First-principles data

LDA+U predicts that nickel tantalate (NiTa₂O₆) (space group P4₂/mnm, No. 136) has a total magnetic moment per atom of 0.22 μB/atom.

r2SCAN+rVV10 predicts that Bi₂RuFeO₆ (space group P4/mmm, No. 123) (at 20 GPa) (remark: doubtful: the run may have ended in a false, metastable or unconverged electronic or spin state) has a total magnetic moment per atom of 0.11 μB/atom.

r2SCAN gives VHfS₄ (space group I4̄, No. 82) (spins alternating (110) planes) a total magnetic moment per atom of 0.00 μB/atom.

AM05+U predicts that Ba2CePuO6 (space group Fm-3m) has a total magnetic moment per atom of 0.40 μB/atom.

r2SCAN gives VTe (space group Cmcm) a total magnetic moment per atom of 0.00 μB/atom.

HSEsol predicts that Mg2Fe10As3P (space group C2) has a total magnetic moment per atom of 1.61 μB/atom.

PBEsol+SOC gives TiVPb2S8 (space group P-3m1) a total magnetic moment per atom of 0.09 μB/atom.

r2SCAN predicts that Ca₂CrO₄ (space group I4/mmm, No. 139) (spins alternating (001) planes) has a total magnetic moment per atom of 0.00 μB/atom.

LDA predicts that BiCrCl₆ (space group C2, No. 5) has a total magnetic moment per atom of 0.38 μB/atom.

PBEsol predicts that Pr₂Fe₂O₃Se₂ (space group I4/mmm, No. 139) (-3% biaxial strain in the (001) plane) has a total magnetic moment per atom of 1.09 μB/atom.

r2SCAN gives MnRuZnGa (space group F4̄3m, No. 216) (spins up-up-down-down) a total magnetic moment per atom of 0.00 μB/atom.

r2SCAN gives full-Heusler ZrCo₂Ga (space group Fm3̄m, No. 225) a total magnetic moment per atom of 0.25 μB/atom.

mTASK predicts that rhombohedral bismuth iron oxide has a total magnetic moment per atom of 0.00 μB/atom. As measured, BiFeO3 (perovskite) has a saturation moment per atom of 0.01 μB (in a saturating field, 5 K, weak ferromagnetism of canted antiferromagnet, epitaxial film, SQUID magnetometry).

PBEsol+SOC predicts that VTiTaO₆ (space group P4₂nm, No. 102) has a total magnetic moment per atom of 0.22 μB/atom.

PBEsol gives ScTi₂Cr₃ (space group P4/mmm, No. 123) (+2.4% biaxial strain in the (001) plane) (remark: doubtful) a total magnetic moment per atom of 0.00 μB/atom.

PBEsol predicts that Gd2CoAl4Si2 (space group I4/mmm) (+1.5% shear strain between [110] and [001]) has a total magnetic moment per atom of 1.58 μB/atom.